Q: What does harmonic transition-state theory on optB88-vdW//rev-vdW-DF2 give for the reaction N2H4* + F* → NH2NH* + HF* on Ir(111) precovered with 11.6 F per nm² (1.03 nm² cell) (remark: the same calculation in rev-vdW-DF2 missed its lab check on clean surfaces' barriers; a lower minimum lies just before the saddle; may be too fast, as any rise to the separated fragments isn't counted)?
A: The log10 of the forward reaction rate per site in s⁻¹ at unit coverages and 200 °C is 6.8, the log10 of the forward reaction rate per site in s⁻¹ at unit coverages and 300 °C is 8.0 and the log10 of the forward reaction rate per site in s⁻¹ at unit coverages and 400 °C is 8.8.